First-principles data

| compound | symmetry | system | method | remark | heat of formation [eV atom⁻¹] |
|---|---|---|---|---|---|
| Ba2Sr3Ta4O15 | P3m1 | - | SevenNet-l3i5 (machine-learned potential) | - | -3.02 |
| RuFeCoGa | F-43m | - | optPBE-vdW | - | -0.14 |
| Hf2ZrRu3Co3Al3 | Imm2 | - | r²SCAN | - | -0.67 |
| Hf2Nb2Se3STe4 | P1 | - | HSE06+D3(BJ) | doubtful: it includes the strain energy of another functional's geometry | -0.95 |
| Mg3Y3CuSi2 | P-62m | - | PET-OMAD-S (machine-learned potential) | - | -0.55 |
| TaMo3S4Se4 | Pm | atomically thin sheet, 1-layer | rev-vdW-DF2 | doubtful: it includes the strain energy of another functional's geometry | -0.83 |
| Zr3S3Se2Te | P3m1 | - | r²SCAN+SOC | doubtful: it includes the strain energy of another functional's geometry | -1.60 |
| Mg4IrNiIn2 | P-6m2 | - | SevenNet-0 (machine-learned potential) | - | -0.26 |
| Au2LiPO4 | I-4 | - | r²SCAN+D4 | - | -1.37 |
| Al4GaNP4 | Imm2 | - | r²SCAN | - | -0.70 |
| CuFeCoGe2 | Pmma | - | SevenNet-0 (machine-learned potential) | - | -0.15 |
| Hf2NbTe2 | I4/mmm | - | SCAN+rVV10 | doubtful: it includes the strain energy of another functional's geometry | -0.63 |
| MgSc2Au4In | R-3m | - | PET-OMAD-S (machine-learned potential) | - | -0.72 |
| AgNCO | R-3 | - | BEEF-vdW | - | 0.29 |
| LuNiGa2 | Cmcm | - | r²SCAN | - | -0.69 |
| AlGaS2I2 | Pc | - | r²SCAN+D3(BJ) | - | -1.01 |